DFT results

| formula | case | method | remark | result |
|---|---|---|---|---|
| low-density a-InGaZnO4 model with ρ = 5.24 g·cm⁻³ | Ga atom (bonded to 4 O; 3.57 Å from the defect) at interstitial H (charge -1; as a hydroxyl; nearest metals Ga at 2.4 Å, Zn at 2.5 Å, Ga at 3.1 Å, Ga at 3.6 Å and Zn at 3.6 Å) | r2SCAN | such values missed their lab check; a learned potential made the glass; it may ionize in a larger cell; metals trap two of the electrons, and in HSE06 such forms are almost never as stable as charge +1; includes a lasting rearrangement of the glass | ⁷¹Ga C_Q 19.0 MHz; quadrupole asymmetry parameter η 0.65 |
| amorphous SiO2 slab bearing 4.1 OH per square nanometer of surface | band of the O-H stretch of hydrogen-bonded OH bonded to Si (the higher in wavenumber of 2 such; 2 modes per cell), 1.5 nm² cell | r²SCAN+rVV10 | not checked against measurements; one small patch, and a learned potential made the glass | absolute IR intensity A per cell (E-field perpendicular to the surface) 22 km/mol |